First-principles data

r2SCAN+rVV10 gives a (11-28)-oriented surface of hexagonal YPtAs [P6_3/mmc] a work function of 3.99 eV.

r2SCAN+rVV10 predicts that monoclinic SnSiO3 [P2/c] has a compression modulus of 49 GPa.